Calculations on HCOO adsorbed on the Mo(321) surface precovered with 6.3 × 10^14 Br atoms/cm² (periodic surface cell of 1.11 square nanometres) with rev-vdW-DF2 (remark: this method missed its lab check on clean surfaces) yield a ΔEf (vs. H2O(g), CH4(g), H2(g)) of 0.67 eV and an adsorption energy difference from the bare surface (positive if weaker) of 1.10 eV. With rev-vdW-DF2, we obtain for the reaction Al(CH3)2Cl* → Al(CH3)2* + Cl* on Al-terminated θ-CuAl2(001) precovered with 2.2 Me-amd per nm² (1.83 nm² cell, Me-amd: N,N'-dimethylacetamidinate) (remark: this method missed its lab check on clean surfaces' barriers; the layer has a lower arrangement that the search missed; counts from the reactant's rearranged layer; the top may be too high, as its layer is in a higher form than the reactant's) a transition-state energy referenced to the vapour-phase reactant of -1.09 eV. Calculations on a nearest-neighbor Ta_Hf–H_i pair in ordered Hf0.5Zr0.5O2 (Pc) (polar orthorhombic phase, Hf and Zr in alternate (001) planes, charge -1, spin 1/2, about C1 symmetry, nucleus: O with 2 Zr at 2.05 to 2.16 Å, 1 Hf at 2.06 Å and 1 Ta at 2.75 Å, 2.75 Å from the atom with the most spin) with HSE06 yield a p-orbital spin population in the atom's PAW sphere of 0.002 electrons. Calculations on an O atom (bonded to 3 In and 1 Zn; 2.59 Å from the defect) at interstitial H (charge -1; as H on metal; nearest metals In at 1.9 Å, In at 2.5 Å, In at 2.5 Å, Zn at 2.5 Å and Ga at 2.7 Å) in amorphous In-Ga-Zn oxide (In:Ga:Zn = 2:1:3) with HSE06 on r2SCAN geometries (remark: such values missed their lab check; a learned potential made the glass; usually not the lowest form at this charge) yield an electric quadrupole coupling constant C_Q of the O-17 nucleus of 1.48 MHz. Calculations on a C atom (bonded to 3 F and C) of intact adsorbed CF3COOH on bare W(110) (coverage 0.88 per nm²) with r2SCAN on r2SCAN+rVV10 geometries yield a Bader atomic charge q(C) in the electronic ground state of 1.86 e, a Q_Bader of C (final state, incl. core-hole charge) of 0.85 e and an adsorbate Bader electron gain in the core-hole state (overstates charge transfer) of 0.50. Calculations on the point defect Ga_P in InP (charge +3, spin 1/2, about Cs symmetry, nucleus: In with 4 P at 2.54 to 2.59 Å, 5.72 Å from the atom with the most spin, mean of 2 alike) with HSE06 (remark: this charge is never the stable one; the isotropic part lacks core polarization) yield a ¹¹⁵In HFC tensor principal value closest to zero of 39.5 MHz, a principal ¹¹⁵In hyperfine coupling constant of intermediate magnitude of 40.7 MHz and a ¹¹⁵In HFC tensor principal value of greatest magnitude of 70.3 MHz. With r2SCAN, we obtain for I trapped at a vacancy of Ta in TaC (Fm-3m) (I next to 6 C) (remark: rough, from a coarse k-mesh) a V_rel of 5.3 Å³. Calculations on Pd solute in Nb2N (P-31m) (element-rich limits at μi = μi(pure element) or where a vacancy formation energy reaches zero, other compounds neglected) with r2SCAN (remark: not checked against measurements; a lower, disordered structure isn't counted; this route is in doubt) yield an activation energy for interstitial diffusion at equilibrium under Nb-rich conditions, referenced to the most stable site of 3.98 eV and an activation energy for interstitial diffusion at equilibrium under N-rich conditions, referenced to the most stable site of 5.56 eV. With ωB97M-V/SMD//B3LYP-D4, we obtain for the second transition state in the aqueous cleavage of the Si-O bond of Si(NH2)(OH)2-OSiH3 (a cluster model of silicon oxynitride) by F⁻ with NH4⁺ (3 further explicit waters, etchant at 1 mol/L, its parts already together, associative path; at this point: Si-O breaks) a Si-O Wiberg bond order (bond to the leaving group) of 0.19, an IAO net charge q(Si) of the central atom of 1.90 e and an intrinsic atomic orbital (IAO) charge of the departing oxygen of -1.04 e. Calculations on an As dangling bond, one As, one Ga and one In backbond, near the Al2O3/In0.5Ga0.5As(001) interface with As-terminated In0.5Ga0.5As (1.4 Å into the In0.5Ga0.5As from interface 2, the lower As-terminated (001) face of In0.5Ga0.5As against Al2O3, total charge 0, reaction: among the atoms of As• + H2S, a step that forms As-S) with LC-ωPBE (remark: one path at one site in one model; a more direct path may be much lower; the start was held apart, and is no minimum; a doubtful saddle; no saddle lies above both ends; not checked against measurements) yield an Ea,fwd of 0.00 eV. Calculations on a nearest-neighbor Al_Ge–N_O pair in rutile GeO2 (P4_2/mnm) (ground-state structure at each charge state q) with DD-r2SCAN (remark: depends on the cell's size; not checked against measurements) yield a min eig(Pij), elastic dipole tensor, q = +4, EF − E_VBM = 0 (positive for expansion) of 15.3 eV, a middle eigenvalue of the elastic dipole tensor, charge state +4, EF at the valence band maximum (positive for lattice expansion) of 21.7 eV and a maximum principal elastic dipole, charge +4, EF − E_VBM = 0 (positive for expansion) of 36.2 eV. Calculations on the reaction O-Fe(C5H5)* + O3 → O-Fe(C5H5O3)* (oxidant's insertion; following O-H* + FeCp2 → O-Fe(C5H5)* + CpH; the grafted Fe is bonded to one O and one OH of the surface) on α-cristobalite SiO2(101) with 4.9 single Si-OH groups per nm² (1.63 nm² simulation cell) with rev-vdW-DF2//r2SCAN+rVV10 (remark: not checked against measurements) yield an adsorption energy before reaction (negative if bound) of -0.78 eV, a product energy referenced to the separated reactants of -1.21 eV and a reaction energy at the most stable site found, from separated reactants to product of -1.65 eV. Calculations on the gas-phase ligand exchange Ta((CH3)3CN)(N(CH3)2)3 + SiH2Cl2 → TaH((CH3)3CN)(N(CH3)2)2 + SiHCl2N(CH3)2 with PW6B95-D3(BJ)//ωB97X-D3(BJ) (remark: not checked against measurements; the saddle lies below the separated products) yield a ΔH‡(298 K) relative to separated reactants on the singlet surface of 16.2 kJ mol⁻¹. With HSE06 on r2SCAN geometries, we obtain for a single interstitial Ni atom in a-MgAl2O4 (mean over the most stable site of each cell) (remark: not checked against measurements; a learned potential made the glass) a (2+/+) thermodynamic transition level above the valence band edge of 2.53 eV. With rev-vdW-DF2, we obtain for the band of the symmetric C-H stretch of CH3 bonded to N (3 modes per cell) at the reacting site before the step N-Hf(NH2)(NMe2)2* + NH3 → N-Hf(NH2)2(NMe2)* + HNMe2 (earlier: Hf(NMe2)4 binds at N-H and loses NMe2 as HNMe2, then NH3 replaces the grafted group's NMe2 with NH2, releasing HNMe2) on β-Si3N4(0001) with 6.0 NH2 and 6.0 NH per nm² (1.5 nm² cell) (remark: not checked against measurements) an IR intensity per cell with the field normal to the surface of 73 km/mol. With HSE06-D3(BJ)//r2SCAN+rVV10, we obtain for the etch step (*Ge)GeH2(OH) + HF(g) → *GeH + GeH2F(OH)(g) (HF breaking the last Ge-Ge back bond) on Ge(111), with one H on each top Ge atom (1.25 nm² cell) (remark: its k-points omit Γ, so the gap may be too wide) a computed HOMO–LUMO gap of the thin slab before the step, including surface states of 1.82 eV, a slab HOMO energy vs. vacuum before the reaction step of -5.07 eV, a position of the slab's lowest empty level prior to reaction, with the vacuum level set to zero of -3.25 eV, a computed thin-slab bandgap (transition state, surface states included) of 1.83 eV, a computed post-step slab gap (thin slab, incl. surface states, free of gaseous products) of 1.82 eV and an E_HOMO of the reacted slab (E_vac = 0, any gas product removed) of -4.87 eV. With HSE06, we obtain for a nearest-neighbor Y_Al–V_N pair in AlN (charge -2, spin 1/2, about Cs symmetry, nucleus: Al with 3 N at 1.93 to 1.98 Å, 2.8 Å from the atom with the most spin) (remark: the isotropic part lacks core polarization) an isotropic hyperfine parameter a for ²⁷Al of -59.9 MHz and a ²⁷Al anisotropic hyperfine constant b (A∥ = a + 2b) of -3.85 MHz. Calculations on the gas-phase abstraction Ni(Me-amd)2 + CH3 → Ni(CH3NC(CH2)NCH3)(Me-amd) + CH4 (Me-amd: N,N'-dimethylacetamidinate) with transition-state theory with Eckart tunneling on ωB97M-V//ωB97X-D3(BJ) (remark: not checked against measurements) yield a log10 of the bimolecular rate constant in cm³/(molecule·s) at 100 °C (high-pressure limit) of -18.5, a log10 of the bimolecular rate constant in cm³/(molecule·s) at 200 °C (high-pressure limit) of -17.5, a log10 of the bimolecular rate constant in cm³/(molecule·s) at 300 °C (high-pressure limit) of -16.8 and a log10 of the bimolecular rate constant in cm³/(molecule·s) at 400 °C (high-pressure limit) of -16.2. Calculations on (La, P) co-doped anatase TiO2 (1 La_Ti + 1 P_Ti in 16 f.u.) (energetically preferred among sampled configurations, mechanically free, P1 structure, axes a ≤ b of the anatase parent cell) with PBEsol (remark: the same calculation in r2SCAN+rVV10 missed its lab check; the cell is polar, so this may be a frozen ferroelectric's response) yield a soft-mode frequency along the a axis of 247 cm-1, a frequency of the soft mode polarized along b of 161 cm-1, a soft-mode wavenumber along c of 290 cm-1, a soft-mode fraction of the ionic dielectric tensor component ε_ion,aa of 0.12, a soft-mode fraction of the ionic dielectric constant along b of 0.18 and a soft-mode fraction of the ionic dielectric tensor component ε_ion,cc of 0.09. Calculations on the gas-phase proton-transfer reaction Rh(CH3O)2Cl + CH3OH → Rh(CH3O)3 + HCl with transition-state theory with Eckart tunneling on ωB97M-V//ωB97X-D3(BJ) (remark: this method missed its lab check on rates) yield a common logarithm of the limiting high-pressure reaction probability per collision at 100 °C of -11.9, a common logarithm of the limiting high-pressure reaction probability per collision at 200 °C of -10.5, a common logarithm of the limiting high-pressure reaction probability per collision at 300 °C of -9.6 and a common logarithm of the limiting high-pressure reaction probability per collision at 400 °C of -8.9. Calculations on a CuInP2S6-type monolayer of CuAlP2Se6 (in a form with the mobile ion in the middle plane, moved towards the phosphorus, on the polar form's lattice) with r2SCAN (remark: not checked against measurements) yield a relative energy with respect to the polar structure of 102.32 meV per 10-atom cell. With HSE06 on r2SCAN geometries, we obtain for an O atom (bonded to 4 In; 3.47 Å from the defect) at an O vacancy holding one H (charge +1; as H on metal; the missing O was bonded to 2 In and 1 Zn; nearest metals Zn at 1.9 Å, In at 2.2 Å, In at 2.5 Å, Zn at 3.2 Å and In at 3.2 Å) in amorphous In-Zn oxide (In:Zn = 5:1) (remark: such values missed their lab check; a learned potential made the glass) an electric quadrupole coupling constant C_Q of the O-17 nucleus of 3.75 MHz. Calculations on the reaction Ir(MeCp)* + O* → Ir* + cyclo[C(CH3)CH(O)CHCHCH]* on Ir(100) with r2SCAN+rVV10//rev-vdW-DF2 (remark: this method puts whole depositions too far uphill) yield a reaction energy relative to isolated adsorbed species, without coadsorbate interactions of 0.69 eV. With B3LYP-D4/C-PCM, we obtain for the GaP model cluster Ga(OH)2(H2O)-PH2 at the second intermediate of its gallium–phosphorus bond cleavage by H3PO4 in aqueous medium (6 further explicit waters, etchant at 1 mol/L, a path on which the metal first binds the new group; at this point: with the bond whole and a new group other than water on the metal) a Ga(central)–P(leaving) bond length of 2.591 angstrom.